Simulation summary

Compound, Space group, Case, expt., Method, Remark, Result
trigonal Cu2RhMg3, "P-3m1, #164", -, -, SOGGA, -, D(E) averaged from about 0.4 eV below to about 0.4 eV above E_F 0.413 states/eV per atom
Lu2SnCl2, P-3m1, -, -, LDA, -, volume 24.6 A^3/atom
tetragonal U2PN2, "I4/mmm, #139", -, -, PBEsol+SOC, doubtful, net spin moment 0.27 μB/atom
tetragonal Cu6AgIr, "P4/mmm, #123", "neutral Cu vacancy (next to 4 Ag and 8 Cu), 32-atom simulation cell", -, PBEsol, -, D(E) averaged from about 0.4 eV below to about 0.4 eV above E_F 0.643 states/eV per atom
orthorhombic PtY2, "Pnma, #62", "Ni-for-Pt substitution, sublattice concentration 1/8", -, r²SCAN, -, D(E) averaged from about 0.4 eV below to about 0.4 eV above E_F 0.900 states/eV per atom
hexagonal HfK2H6, "P-62m, #189", -, -, TASK, -, electron effective mass m* 1.81 m_0
monoclinic FeCrSb4, "P2/m, #10", -, -, PBEsol, -, net spin moment 0.33 μB/atom
tetragonal Al5Ir4Nb, "P4/mmm, #123", -, -, optB88-vdW, -, D(E) averaged from about 0.2 eV below to about 0.2 eV above E_F 0.252 states/eV per atom
monoclinic SnPb4S3Se2, "Cm, #8", "(010) face, 6.3 Å thick layer", -, r²SCAN, -, specific surface energy 0.44 J/m2
orthorhombic Al2Fe, "Fddd, #70", -, -, HSE06, -, computed widest DOS gap near the Fermi level E_F 0.790 eV; computed energy of the lowest unoccupied state relative to the highest occupied state 0.790 eV
chalcopyrite AlAgTe2, -, -, band gap 2.27 eV, HSE06+SOC, -, computed widest DOS gap near the Fermi level E_F 1.940 eV; computed energy of the lowest unoccupied state relative to the highest occupied state 1.940 eV
rhombohedral AlGa6As6Sb, "R3m, #160", "neutral native Ga interstitial, 42 atoms per supercell, pure elements as reference", -, LDA, doubtful: it includes the strain energy of another functional's geometry, defect formation energy 2.01 eV